Compound & Space group & Case & Theory & Remark & Result \\
\hline
cubic O$_8$TiZn$_6$ & Fm-3m & +1.5% uniaxial strain along [111], other dimensions held & DFT (PBEsol) & - & lowest optical phonon at the zone centre (negative if imaginary) 49.25 cm⁻¹; mean electronic relative permittivity 5.382; long-wavelength refractive index (mean over directions) 2.320; birefringence (extraordinary less ordinary index) 0.012 \\
hexagonal scandium monotelluride & P6$_3$/mmc & at 3 GPa & r2SCAN meta-GGA & - & lowest optical phonon at the zone centre (negative if imaginary) 80.41 cm⁻¹ \\
trigonal Mo$_3$Se$_4$Te$_4$W & P3m1 & - & r2SCAN+D3(BJ) & - & lowest optical phonon at the zone centre (negative if imaginary) 16.23 cm⁻¹ \\
tau-manganese aluminum & - & +1% uniaxial strain along [100], other dimensions held & BEEF-vdW & - & lowest optical phonon at the zone centre (negative if imaginary) 279.1 cm⁻¹ \\
trigonal As$_2$Cu$_2$Hf & P-3m1 & - & r2SCAN meta-GGA & - & lowest optical phonon at the zone centre (negative if imaginary) 85.84 cm⁻¹ \\
hexagonal AgAuTeY$_2$ & P-6m2 & - & DFT (PBEsol) & - & lowest optical phonon at the zone centre (negative if imaginary) 43.58 cm⁻¹ \\
tetragonal GaPSr & P4/nmm & - & HSE06 hybrid DFT & - & lowest optical phonon at the zone centre (negative if imaginary) -49.25 cm⁻¹ \\
W3MoS5Se3 & P3m1 & +1.6% uniaxial strain along [11-20], other dimensions held & GFN1-xTB (tight binding) & doubtful: it relaxed to a cell whose proportions differ from the given one's by over 8% & lowest optical phonon at the zone centre (negative if imaginary) 14.08 cm⁻¹ \\
Cd3Mg2SSe4 & R3m & - & r2SCAN meta-GGA & - & lowest optical phonon at the zone centre (negative if imaginary) 27.07 cm⁻¹ \\
trigonal Au$_3$KS$_2$ & P-3m1 & - & DFT (PBEsol) & - & lowest optical phonon at the zone centre (negative if imaginary) 45.57 cm⁻¹; mean electronic relative permittivity 7.200; long-wavelength refractive index (mean over directions) 2.683 \\
orthorhombic Se$_2$SnTe$_2$Zn$_3$ & Amm2 & - & DFT-LDA & - & lowest optical phonon at the zone centre (negative if imaginary) 30.52 cm⁻¹ \\
Cu2PtNiAl2 & P4mm & - & HSE06 hybrid DFT & - & lowest optical phonon at the zone centre (negative if imaginary) 100.5 cm⁻¹ \\
rhombohedral Br$_6$MgNa$_2$Sn & R3 & - & r2SCAN meta-GGA & - & lowest optical phonon at the zone centre (negative if imaginary) 51.77 cm⁻¹; mean electronic relative permittivity 3.640; long-wavelength refractive index (mean over directions) 1.908; birefringence (extraordinary less ordinary index) 0.012 \\
Ga2Al2PBi3 & R3m & - & PET-MAD-S 1.6 (machine-learned potential) & - & lowest optical phonon at the zone centre (negative if imaginary) 32.57 cm⁻¹ \\
tetragonal AuCuSi$_2$Sr & I-4m2 & -0.8% uniaxial strain along [001] & DFT (PBEsol) & - & lowest optical phonon at the zone centre (negative if imaginary) 70.64 cm⁻¹ \\
BaCaMg & I4mm & +1% biaxial strain in the (110) plane & r2SCAN meta-GGA & - & lowest optical phonon at the zone centre (negative if imaginary) 84.40 cm⁻¹ \\